Simulation summary

crystal & system & method & remark & ⟨d$_M$–O⟩ for surface μ_5-O [Å] & average q$_{Bader}$ of surface O bound to 5 cations [e] \\
\hline
(110) slab in vacuum with 10 cation layers cleaved from bulk rock-salt MgO (space group Fm-3m) & 2×2 cell, with 1 × (O replaced by 2 Cl) on each face per 50 Å² cell & r²SCAN+rVV10 & not checked against measurements & 2.10 & -1.66 \\